Compound	Space group	Case	Functional	Theoretical E_g [eV]
SnTi2CGe2	I-4m2	-	PBEsol	0.00
PbSi4C	Imm2	-	HISS	0.00
Pb3Zn2Se2Te3	R3m	-	HSE06	0.82
ordered BeS0.5Se0.5	P-4m2	under biaxial strain of +2% in the (100) plane, other dimensions fixed	PBEsol0	3.98
KIF2	P6_3/mmc	under biaxial strain of +3% in the (10-10) plane, other dimensions fixed	HSE06	3.05
InGeBi	Cm	-	HSE06	0.00
CrCoSe2	P-31m	-	r2SCAN	0.00
Ga3Al2N2As3	R3m	-	HSE06	0.00